Calculated properties

[r²SCAN+D3(BJ)-ATM] MgZnO2 (space group P-3m1, #164), -1.2% uniaxial deformation along [11-20]: electron effective mass m* = 0.35 m_0